First-principles data

carbon dioxide (P4_2/mnm); DFT-LDA; energy relative to the Cc structure: 960.1 meV/atom